DFT results

[ωB97M-V/SMD//B3LYP-D4 with no outer waters] [Sc(H2PO4)2(H2O)4]⁺ in aqueous solution, octahedral, singlet, ligand bound by 2 phosphoryl O, protonated at phosphoryl O ×4; ligand, in any protonation state: phosphate: energy of the highest occupied molecular orbital = -10.909 eV, LUMO energy (may be a diffuse state) = 0.363 eV, continuum solvation energy = -512.9 kJ mol⁻¹, dipole moment μ about the centre of mass = 31.86 D
[ωB97M-V/SMD//B3LYP-D4 with no outer waters] WOCl2(OH)3²⁻ (aq), octahedral, one unpaired electron: energy of the highest occupied molecular orbital = -7.495 eV, LUMO energy (may be a diffuse state) = 0.804 eV, continuum solvation energy = -805.9 kJ mol⁻¹, dipole moment μ about the centre of mass = 1.65 D
[ωB97M-V/SMD//B3LYP-D4 with no outer waters] [Ce(C7H5O2)(H2O)7]²⁺ in aqueous solution, capped square antiprismatic, doublet, ligand bound by 2 carboxyl O; ligand, in any protonation state: benzoate: energy of the highest occupied molecular orbital = -9.023 eV, LUMO energy (may be a diffuse state) = 0.240 eV, continuum solvation energy = -924.3 kJ mol⁻¹, dipole moment μ about the centre of mass = 22.78 D
[ωB97M-V/SMD//B3LYP-D4 with no outer waters] [Pd(C2H4NO2)2](aq), square planar, singlet, ligand bound by 2 amine N and 2 carboxyl O; ligand, in any protonation state: glycinate: energy of the highest occupied molecular orbital = -9.787 eV, LUMO energy (may be a diffuse state) = 0.402 eV, continuum solvation energy = -151.7 kJ mol⁻¹, net dipole moment = 0.00 D